Calculated properties

1. Zr2CoSi2 in C2/m: r²SCAN B_0 160 GPa
2. orthorhombic Ag3Au4 in Immm: r²SCAN B_0 131 GPa
3. Ta2Cr2C3 in C2/m: r²SCAN B_0 221 GPa
4. orthorhombic BaCdGeTe4 in Ama2: r2SCAN+rVV10 B_0 26 GPa
5. SiSe in Cmcm: r2SCAN+D4 B_0 29 GPa
6. SnSiO4 in I-4: r²SCAN B_0 20 GPa
7. M'-GdTaO4: r²SCAN B_0 159 GPa
8. Sr2Rh2Al in C2/c: r²SCAN B_0 65 GPa